Within r²SCAN, LaNiSi (space group I4_1md) is found to have a shear modulus G of 34 GPa and an elastic modulus of 92 GPa. Mo2GaC MAX phase (space group P63/mmc) was studied in GGA-PBEsol, where its shear modulus G equals 106 GPa and its elastic modulus equals 272 GPa. Co3ZnC (space group Pm-3m) was studied in r²SCAN, where its shear modulus G equals 93 GPa and its elastic modulus equals 243 GPa. AgAlTe2 (space group I-42d) was studied in r²SCAN, where its shear modulus G equals 17 GPa and its elastic modulus equals 47 GPa. iron(II) ultraphosphate (space group P-1) was studied in r2SCAN+U, where its shear modulus G equals 29 GPa and its elastic modulus equals 67 GPa. Within r²SCAN, Fe3Co7 (space group C2/m) is found to have a shear modulus G of 109 GPa and an elastic modulus of 277 GPa. Within r2SCAN+rVV10, titanium triselenide (space group P2_1/m) is found to have a shear modulus G of 23 GPa and an elastic modulus of 57 GPa. Within r²SCAN, TmNiSn (space group Pnma) is found to have a shear modulus G of 47 GPa and an elastic modulus of 122 GPa.